Calculated properties

1. TiMoS$_{2}$Te$_{2}$ (P3m1), Ti-site Bi (Bi$_{Ti}$), on 1 of 4 sublattice sites: rev-vdW-DF2 unit-cell parameter a 3.464 Å, unit cell dimension c 13.29 Å, average distance from the dopant site to its 3 nearest neighbors 2.637 Å, relative variation of the volume per atom 3.902 %
2. beta-gallium(II) sulfide (P6$_{3}$/mmc), Ga-site Sn (Sn$_{Ga}$), biaxial ε$_{∥}$ = +1% on (0001), doping level 1/16: PBE+D3(BJ) unit-cell parameter a 3.642 Å, unit cell dimension c 15.48 Å, average distance from the dopant site to its 4 nearest neighbors 2.588 Å, relative variation of the volume per atom 0.555 %
3. HgSiN$_{2}$ (R3m), Si-site Ge (Ge$_{Si}$), on 1 of 7 sublattice sites: DFT (PBEsol) unit-cell parameter a 3.144 Å, unit cell dimension c 17.62 Å, mean shortest interatomic distance from the doping site 1.745 Å, relative variation of the volume per atom 1.534 %
4. Ga$_{5}$AlAs$_{6}$ (P3m1): DFT (PBEsol) unit-cell parameter a 4.024 Å, unit cell dimension c 19.69 Å
5. B2 IrAl (Pm-3m), Si substituting for Al, 1 in 16: DFT (r2SCAN) unit-cell parameter a 2.993 Å, average distance from the dopant site to its 8 nearest neighbors 2.551 Å, relative variation of the volume per atom -0.173 %
6. Co$_{2}$PdNi$_{2}$ (I4mm), Ni-site Pt (Pt$_{Ni}$) (next to 4 Co, 4 Ni and 4 Pd), on 1 of 10 sublattice sites: DFT (LDA) unit-cell parameter a 2.520 Å, unit cell dimension c 17.61 Å, average distance from the dopant site to its 12 nearest neighbors 2.568 Å, relative variation of the volume per atom 1.919 %
7. Hf$_{2}$CrN$_{3}$ (P-3m1), Hf-site Zr (Zr$_{Hf}$), with 12.5% zirconium: DFT (PBE) unit-cell parameter a 3.171 Å, unit cell dimension c 7.408 Å, average distance from the dopant site to its 6 nearest neighbors 2.277 Å, relative variation of the volume per atom 0.305 %
8. CuPt-ordered In$_{0.5}$Ga$_{0.5}$As (R3m): DFT (PBEsol) unit-cell parameter a 4.154 Å, unit cell dimension c 20.44 Å, calculated density 5.453 g/cm³, ⟨d$_{NN}$⟩ 2.500 Å, average nearest-neighbor distance around In (CN = 4) 2.600 Å
9. ordered Na$_{0.5}$Li$_{0.5}$Pd$_{3}$ (C2/m), Pd-site Pt (Pt$_{Pd}$) (next to 3 Li, 1 Na and 8 Pd), +2% equibiaxial strain parallel to (001), a {101} plane of the underlying tetragonal lattice, Pt doping level 16.7%: DFT (PBEsol) unit-cell parameter a 8.941 Å, unit-cell parameter b 3.932 Å, unit cell dimension c 7.545 Å, average distance from the dopant site to its 12 nearest neighbors 2.745 Å, relative variation of the volume per atom 0.347 %
10. pyrophanite (manganese titanate) (R-3), Ti-site Sb (Sb$_{Ti}$), on 1 of 8 sublattice sites: DFT (PBEsol) unit-cell parameter a 5.133 Å, unit cell dimension c 14.09 Å, average distance from the dopant site to its 6 nearest neighbors 2.151 Å, relative variation of the volume per atom 2.252 %
11. AuCrO$_{2}$ (R-3m): DFT (PBE) unit-cell parameter a 3.034 Å, unit cell dimension c 18.66 Å, calculated density 9.408 g/cm³, ⟨d$_{NN}$⟩ 2.038 Å, minimum interatomic distance 2.006 Å
12. IrPt (C2/m): DFT (PBE) unit-cell parameter a 9.162 Å, unit-cell parameter b 2.782 Å, unit cell dimension c 4.799 Å, calculated density 21.36 g/cm³, ⟨d$_{NN}$⟩ 2.707 Å, conventional-cell β 99.97 deg
13. WTiN2 (P-3m1): DFT (PBE) unit-cell parameter a 2.855 Å, unit cell dimension c 5.635 Å, calculated density 10.85 g/cm³, ⟨d$_{NN}$⟩ 2.158 Å, minimum interatomic distance 2.147 Å
14. ε-indium monoselenide, In-site Pb (Pb$_{In}$) (site 2 of 2), biaxial ε$_{∥}$ = +1.5% on (0001), doping level 1/16: PBE+D3(BJ) unit-cell parameter a 4.085 Å, unit cell dimension c 16.42 Å, average distance from the dopant site to its 4 nearest neighbors 2.861 Å, relative variation of the volume per atom 0.363 %
15. VCrAs2 (Pmc21): DFT (r2SCAN) unit-cell parameter a 3.306 Å, unit-cell parameter b 6.152 Å, unit cell dimension c 5.710 Å, calculated density 7.228 g/cm³, ⟨d$_{NN}$⟩ 2.396 Å, minimum interatomic distance 2.380 Å
16. SnPtSSe$_{3}$ (P3m1), S-site Br (Br$_{S}$), on 1 of 4 sublattice sites: r2SCAN+D3(BJ) unit-cell parameter a 3.751 Å, unit cell dimension c 11.70 Å, average distance from the dopant site to its 3 nearest neighbors 2.879 Å, relative variation of the volume per atom 2.889 %